DFT (r2SCAN) predicts that Cd2GeO4 (Pna21) has a net magnetization of 0.00 μB/atom.
DFT (r2SCAN) predicts that Ga$_3$CuY$_2$Sr$_2$ (Pmm2, No. 25) has a net magnetization of 0.04 μB/atom.
DFT (r2SCAN) gives Al$_6$Au$_2$V$_{10}$C$_5$ (R$\bar{3}$m, No. 166) a net magnetization of 0.00 μB/atom.
r²SCAN+rVV10 gives Zr2PbP (R-3m) a net magnetization of 0.00 μB/atom.
r²SCAN+rVV10 predicts that TlICl (I4/mmm, No. 139) has a net magnetization of 0.00 μB/atom.
DFT (r2SCAN) gives Ir$_3$Tb$_2$Si$_5$ (Ibam, No. 72) (remark: 4f moments left out) a net magnetization of 0.00 μB/atom.
r²SCAN+rVV10 gives Ir$_3$Ni$_2$La$_5$ (Immm, No. 71) a net magnetization of 0.00 μB/atom.
DFT (r2SCAN) predicts that AlCuNd (P$\bar{6}$2m, No. 189) (remark: 4f moments left out) has a net magnetization of 0.00 μB/atom. As measured, AlCuNd (P-62m) has a saturation moment per atom of 0.6 μB (Fe2P type, printed per rare-earth atom).
DFT (r2SCAN) gives KPF$_6$ (R$\bar{3}$, No. 148) a net magnetization of 0.00 μB/atom.
DFT (r2SCAN) predicts that K2ZrO3 (P63/mcm) has a net magnetization of 0.00 μB/atom.
DFT (r2SCAN) predicts that SnPt$_2$Pa (Fm$\bar{3}$m, No. 225) (remark: the magnetic order is undecided) has a net magnetization of 0.10 μB/atom.
r²SCAN+rVV10 predicts that Bi$_2$Ca$_2$Ba$_2$O (I4/mmm, No. 139) has a net magnetization of 0.00 μB/atom.
r²SCAN+rVV10 predicts that ZnCa$_2$N$_2$ (I4/mmm, No. 139) has a net magnetization of 0.00 μB/atom.
r²SCAN+rVV10 predicts that ThPd$_3$Se$_4$ (P4$_2$/mmc, No. 131) has a net magnetization of 0.00 μB/atom.
DFT (PBE) gives BaSi$_2$ (P4$_3$32, No. 212) a net magnetization of 0.00 μB/atom.
DFT (r2SCAN) predicts that BaNa$_2$CsH$_5$ (C2, No. 5) has a net magnetization of 0.00 μB/atom.
DFT (r2SCAN) gives InPt (Immm, No. 71) a net magnetization of 0.00 μB/atom.
DFT (r2SCAN) gives AuPt$_2$Cs (C2/m, No. 12) a net magnetization of 0.00 μB/atom.
DFT (PBE) gives RhLa (Cmcm, No. 63) a net magnetization of 0.00 μB/atom.
DFT (PBE) gives GaTh (Cmcm, No. 63) a net magnetization of 0.00 μB/atom.
r²SCAN+rVV10 gives U$_2$HgO$_7$ (R$\bar{3}$m, No. 166) a net magnetization of 0.00 μB/atom.
r²SCAN+rVV10 gives OsLi$_4$O$_6$ (C2/m, No. 12) a net magnetization of 0.00 μB/atom.
r²SCAN+rVV10 predicts that GeOF$_2$ (P2$_1$/c, No. 14) has a net magnetization of 0.00 μB/atom.
DFT (r2SCAN) gives Al$_3$BO$_6$ (Pnma, No. 62) a net magnetization of 0.00 μB/atom.